First-principles data

formula; theory; remark; result
reaction 2 AlH3(N(CH3)3)(g) + MoI4(g) → Mo(s) + 2 AlHI2(g) + 2 N(CH3)3(g) + 2 H2(g); optB88-vdW//rev-vdW-DF2; this method missed its lab check, putting depositions too far uphill; "electronic reaction energy -1.55 eV; reaction free energy with each gas at 1 bar (200 °C) -3.61 eV; reaction free energy with each gas at 1 bar (300 °C) -4.00 eV; reaction free energy with each gas at 1 bar (400 °C) -4.39 eV"
inner-sphere complexation of [ScF(H2O)5]²⁺ with F⁻ in water to give [ScF2(H2O)4]⁺ and H2O; ωB97M-V/SMD//B3LYP-D4 with 12 explicit outer waters; "this method missed its lab check; the method's mean absolute error on like measurements is 1.8 log units"; "log10 of the binding constant at 25 °C 9.1; standard Gibbs energy of reaction at 25 °C -51.8 kJ/mol"